Crystal	System	Method	Remark	Result
the aqueous cleavage of the Sc-O bond of Sc(OH)2(H2O)-OSc(OH)2(H2O) (a cluster model of Sc2O3) by HCl	3 further explicit waters, etchant at 1 mol/L, its parts already together, a path on which the metal first binds the new group	PBE0-D3(BJ)/SMD//B3LYP-D4	this method missed its lab check; the change with temperature is unreliable; the metal has fewer neighbors than in many solids, so may react far more easily than its film; the metal may hold too few waters; ωB97M-V's barriers on metals are below measured ones; forms with a further bridge, which can be much lower, were left out	log₁₀(k_TST/s⁻¹) per bond (80 °C, [preassociated etchant] = 1 M) 7.0
water-induced Si–O bond scission of Si(OH)3-OH in aqueous medium	6 further explicit waters, in pure water, associative path	r2SCAN-D4/SMD//B3LYP-D4	this method missed its lab check; the change with temperature is unreliable	log10 of the Eyring rate constant per bond (s⁻¹) in pure water at 80 °C 2.1; log10 of the Eyring rate constant per bond (s⁻¹) in pure water at 160 °C 2.1
aqueous Ge-O scission with HF2⁻ as the etching species (Ge(OH)-OGeOH cluster for GeO)	3 further explicit waters, etchant at 1 mol/L, associative path	r2SCAN-D4/SMD//B3LYP-D4	this method missed its lab check; the change with temperature is unreliable	base-10 logarithm of the per-bond Eyring rate in s⁻¹ at 80 °C and an etchant concentration of 1 mol L⁻¹ 4.0
ZrF3-NH2 + HF reaction in water (Zr–N cleavage, cluster model of an oxidized Zr nitride surface)	3 further explicit waters, etchant at 1 mol/L, a path on which the metal first binds the new group	PBE0-D3(BJ)/SMD//B3LYP-D4	this method missed its lab check; the change with temperature is unreliable; the metal has fewer neighbors than in many solids, so may react far more easily than its film; the metal may hold too few waters; ωB97M-V's barriers on metals are below measured ones	base-10 logarithm of the per-bond Eyring rate in s⁻¹ at 80 °C and an etchant concentration of 1 mol L⁻¹ 6.0
aqueous cleavage of the Si-O bond of Si-OH at a corner of the cube Si8O12, whose other corners bear H (a cluster model of SiO2) by acid hydrolysis with H3O⁺	3 further explicit waters, etchant at 1 mol/L, associative path	ωB97M-V/C-PCM//B3LYP-D4	this method missed its lab check; the change with temperature is unreliable; probably too high, as the hydronium must stay beside the bond	base-10 logarithm of the per-bond Eyring rate in s⁻¹ at 80 °C and an etchant concentration of 1 mol L⁻¹ -2.5; base-10 logarithm of the per-bond Eyring rate in s⁻¹ at 160 °C and an etchant concentration of 1 mol L⁻¹ -1.5
Si–Si bond scission by HF2⁻ in water for the silicon model cluster SiH2(SiH3)–SiH3	1 further explicit water, etchant at 1 mol/L, associative path	ωB97M-V/C-PCM//B3LYP-D4	this method missed its lab check; the change with temperature is unreliable; with so few waters the barrier may be far off	base-10 logarithm of the per-bond Eyring rate in s⁻¹ at 80 °C and an etchant concentration of 1 mol L⁻¹ -4.0
reaction in water in which HF, acting with H3PO4, cleaves the Si–O bond of a Si(OSiH3)2(OH)-OH cluster used to model SiO2	3 further explicit waters, etchant at 1 mol/L, its parts already together, associative path	PBE0-D3(BJ)/SMD//B3LYP-D4	this method missed its lab check; the change with temperature is unreliable	log₁₀(k_TST/s⁻¹) per bond (80 °C, [preassociated etchant] = 1 M) 2.1; log₁₀(k_TST/s⁻¹) per bond (160 °C, [preassociated etchant] = 1 M) 1.9
water-induced Si–O bond scission in aqueous Si(OSiH3)(OH)2-OH (a molecular model of SiO2)	3 further explicit waters, in pure water, associative path	ωB97M-V/C-PCM//B3LYP-D4	this method missed its lab check; the change with temperature is unreliable	log10 of the Eyring rate constant per bond (s⁻¹) in pure water at 80 °C -2.4; log10 of the Eyring rate constant per bond (s⁻¹) in pure water at 160 °C -1.4
the aqueous cleavage of the Si-Si bond of SiF3-SiH2F (a cluster model of silicon) by F⁻	3 further explicit waters, etchant at 1 mol/L, associative path	PBE0-D3(BJ)/SMD//B3LYP-D4	this method missed its lab check; the change with temperature is unreliable; rough, as its top isn't a saddle	base-10 logarithm of the per-bond Eyring rate in s⁻¹ at 80 °C and an etchant concentration of 1 mol L⁻¹ 0.9
wet-etch step in which HCl in water breaks the Al-As bond of the AlAs cluster model AlCl2(H2O)-AsH2	3 further explicit waters, etchant at 1 mol/L, its parts already together, a path on which the metal first binds the new group	r2SCAN-D4/SMD//B3LYP-D4	this method missed its lab check; the change with temperature is unreliable; the metal has fewer neighbors than in many solids, so may react far more easily than its film; the metal may hold too few waters; ωB97M-V's barriers on metals are below measured ones	log₁₀(k_TST/s⁻¹) per bond (80 °C, [preassociated etchant] = 1 M) 5.5
Si–O scission in Si(OH)3–OAl(OH)3⁻ by OH⁻ in aqueous solution (cluster model for Al-bearing silicate)	3 further explicit waters, etchant at 1 mol/L, associative path	ωB97M-V/C-PCM//B3LYP-D4	this method missed its lab check; the change with temperature is unreliable; continuum solvation is poor at so high a charge; the metal has fewer neighbors than in many solids, so may react far more easily than its film; the metal may hold too few waters; forms with a further bridge, which can be much lower, were left out	base-10 logarithm of the per-bond Eyring rate in s⁻¹ at 80 °C and an etchant concentration of 1 mol L⁻¹ 0.6
oxidative attack of aqueous H2O2, together with NH3, on the Si–Ge bond of the SiGe model cluster SiH2(OH)-GeH3	3 further explicit waters, etchant at 1 mol/L, its parts already together, multistep oxidation	r2SCAN-D4/SMD//B3LYP-D4	this method missed its lab check; the change with temperature is unreliable; ωB97M-V's barriers for Ge and SiGe are far above those from measured etch rates	log₁₀(k_TST/s⁻¹) per bond (80 °C, [preassociated etchant] = 1 M) 7.6
water-induced Sn–O bond scission in aqueous Sn(OH)3-OSn(OH)3 (a molecular model of SnO2)	3 further explicit waters, in pure water, hydrolysis	r2SCAN-D4/SMD//B3LYP-D4	this method missed its lab check; the change with temperature is unreliable; the metal has fewer neighbors than in many solids, so may react far more easily than its film; the metal may hold too few waters; ωB97M-V's barriers on metals are below measured ones; forms with a further bridge, which can be much lower, were left out	log10 of the Eyring rate constant per bond (s⁻¹) in pure water at 80 °C 5.8; log10 of the Eyring rate constant per bond (s⁻¹) in pure water at 160 °C 6.9
Si-O bond scission in SiF3-OZr(OH)3 (Zr silicate cluster model) by aqueous F⁻	3 further explicit waters, etchant at 1 mol/L, associative path	PBE0-D3(BJ)/SMD//B3LYP-D4	this method missed its lab check; the change with temperature is unreliable; the metal has fewer neighbors than in many solids, so may react far more easily than its film; the metal may hold too few waters; forms with a further bridge, which can be much lower, were left out	base-10 logarithm of the per-bond Eyring rate in s⁻¹ at 80 °C and an etchant concentration of 1 mol L⁻¹ 7.1
aqueous cleavage of the Si-B bond of SiH2(OH)-BH3⁻ (a cluster model of boron-doped silicon) by OH⁻ with N(CH3)4⁺	3 further explicit waters, etchant at 1 mol/L, its parts already together, direct path with no adduct	ωB97M-V/C-PCM//B3LYP-D4	this method missed its lab check; the change with temperature is unreliable	log₁₀(k_TST/s⁻¹) per bond (80 °C, [preassociated etchant] = 1 M) -10.3
aqueous Ge-O scission with HF2⁻ as the etching species (Ge(OGeH3)(OH)2-OGeH3 cluster for GeO2)	3 further explicit waters, etchant at 1 mol/L, associative path	LC-ωPBE-D3(BJ)/SMD//B3LYP-D4	this method missed its lab check; the change with temperature is unreliable	base-10 logarithm of the per-bond Eyring rate in s⁻¹ at 80 °C and an etchant concentration of 1 mol L⁻¹ 5.3
the aqueous oxidation of the Si-Si bond of SiHF2-SiH3 (a cluster model of silicon) by peracetic acid with HF	3 further explicit waters, etchant at 1 mol/L, its parts already together, multistep oxidation	LC-ωPBE-D3(BJ)/SMD//B3LYP-D4	this method missed its lab check; the change with temperature is unreliable	log₁₀(k_TST/s⁻¹) per bond (80 °C, [preassociated etchant] = 1 M) 0.9
Si–C bond cleavage in the low-k organosilicate cluster model Si(OH)2F–CH3 by F⁻ with NH4⁺ in aqueous solution	3 further explicit waters, etchant at 1 mol/L, its parts already together, associative path	DLPNO-CCSD(T)/CBS//B3LYP-D4 plus ωB97M-V/SMD solvation	this method missed its lab check; the change with temperature is unreliable	log₁₀(k_TST/s⁻¹) per bond (80 °C, [preassociated etchant] = 1 M) -14.4
the aqueous cleavage of the Si-O bond of Si(CH3)2-O in the ring Si(CH3)2O(SiH2O) (a cluster model of a low-k organosilicate) by HF	3 further explicit waters, etchant at 1 mol/L, associative path	ωB97M-V/C-PCM//B3LYP-D4	this method missed its lab check; the change with temperature is unreliable; a structure keeps a stray imaginary mode	base-10 logarithm of the per-bond Eyring rate in s⁻¹ at 80 °C and an etchant concentration of 1 mol L⁻¹ 4.2
HfF3-NHHf(OH)3 + H2O2 reaction (aq, Hf–N cleavage, O–O retained, cluster model of oxidized Hf nitride surface)	3 further explicit waters, etchant at 1 mol/L, a path on which the metal first binds the new group	ωB97M-V/C-PCM//B3LYP-D4	this method missed its lab check; the change with temperature is unreliable; the metal has fewer neighbors than in many solids, so may react far more easily than its film; the metal may hold too few waters; ωB97M-V's barriers on metals are below measured ones; forms with a further bridge, which can be much lower, were left out	base-10 logarithm of the per-bond Eyring rate in s⁻¹ at 80 °C and an etchant concentration of 1 mol L⁻¹ 1.1
reaction in water of the H2PO4⁻ anion with the silicon nitride model compound Si(NH2)(OH)2-NHSiH3 to break the Si–N bond	3 further explicit waters, etchant at 1 mol/L, associative path	ωB97M-V/C-PCM//B3LYP-D4	this method missed its lab check; the change with temperature is unreliable; probably overstates the barrier, as another protonated group would leave first; ωB97M-V's Si-N barriers are far below those from measured etch rates	base-10 logarithm of the per-bond Eyring rate in s⁻¹ at 80 °C and an etchant concentration of 1 mol L⁻¹ 6.0; base-10 logarithm of the per-bond Eyring rate in s⁻¹ at 160 °C and an etchant concentration of 1 mol L⁻¹ 6.6
the aqueous cleavage of the Ge-Ge bond of GeH2-Ge on an edge of a ten-atom cage cut from germanium and capped with H, as on a (100) face (a cluster model of germanium) by HF2⁻	3 further explicit waters, etchant at 1 mol/L, direct path with no adduct	PBE0-D3(BJ)/SMD//B3LYP-D4	this method missed its lab check; the change with temperature is unreliable; rough, as its top isn't a saddle; ωB97M-V's barriers for Ge and SiGe are far above those from measured etch rates	base-10 logarithm of the per-bond Eyring rate in s⁻¹ at 80 °C and an etchant concentration of 1 mol L⁻¹ -10.6
hydrolytic Si–N scission mediated by aqueous H3PO4 in a Si(NH2)2F-NH2 cluster representing silicon nitride	3 further explicit waters, etchant at 1 mol/L, associative path	r2SCAN-D4/SMD//B3LYP-D4	this method missed its lab check; the change with temperature is unreliable; another of the molecules may react from a side branch more easily; ωB97M-V's Si-N barriers are far below those from measured etch rates	base-10 logarithm of the per-bond Eyring rate in s⁻¹ at 80 °C and an etchant concentration of 1 mol L⁻¹ 5.9; base-10 logarithm of the per-bond Eyring rate in s⁻¹ at 160 °C and an etchant concentration of 1 mol L⁻¹ 7.1
the aqueous cleavage of the Si-N bond of SiF3-N(SiH3)2 (a cluster model of silicon nitride) by H3PO4	6 further explicit waters, etchant at 1 mol/L, associative path	ωB97M-V/C-PCM//B3LYP-D4	this method missed its lab check; the change with temperature is unreliable; ωB97M-V's Si-N barriers are far below those from measured etch rates	base-10 logarithm of the per-bond Eyring rate in s⁻¹ at 80 °C and an etchant concentration of 1 mol L⁻¹ 3.7; base-10 logarithm of the per-bond Eyring rate in s⁻¹ at 160 °C and an etchant concentration of 1 mol L⁻¹ 3.4